Computed values

| Compound | Space group | System | Functional | Remark | Result |
|---|---|---|---|---|---|
| otherwise clean Si(001)-(2×1) surface | - | reaction SiH2* → SiH* + H* (decomposition of an adsorbed fragment; the group's H moves to a surface Si atom that is two bonds from its site) bridging the two atoms of one dimer (Ge and Ge), 2.36 nm² cell | r2SCAN+rVV10 | the path was followed in a higher electronic state | zero-point correction to the reaction energy -0.02 eV |
| the 180° domain wall on (100) in polar orthorhombic (Pca21) ZrO2 | - | with the tetragonal pattern kept and the polar layers shifted by half a cell, strained across the polar axis by +1.5% along a and 0% along b | HSE06 on r2SCAN+rVV10 geometries | not checked against measurements | calculated band gap (of a single domain, on the supercell's k-mesh) 5.5 eV; calculated band gap (with the walls, on the supercell's k-mesh) 5.5 eV; valence band edge relative to a single domain's -0.01 eV; conduction band edge relative to a single domain's 0.05 eV |
| the gas-phase protolysis RhCl3 + CH3OH → Rh(CH3O)Cl2 + HCl | - | - | collision-limit rate theory on ωB97M-V//ωB97X-D3(BJ) | this method missed its lab check on rates; no saddle was found, and the real rate may be far lower; a ground state's spin is unsure | log10 of an upper bound on the reaction probability per collision (100 °C, high-pressure limit) -3.2; log10 of an upper bound on the reaction probability per collision (200 °C, high-pressure limit) -2.7; log10 of an upper bound on the reaction probability per collision (300 °C, high-pressure limit) -2.4; log10 of an upper bound on the reaction probability per collision (400 °C, high-pressure limit) -2.1 |
| NbC | Fm-3m | H in an interstitial position (H_i), under 1 bar of H2, if no compound forms | PBEsol on rescaled r2SCAN geometries | not checked against measurements; the defect's cell may have distorted, which slightly raises its energy | log10 of the solubility in H atoms per host atom (100 °C) -29.9; log10 of the solubility in H atoms per host atom (400 °C) -18.0; log10 of the solubility in H atoms per host atom (800 °C) -12.4 |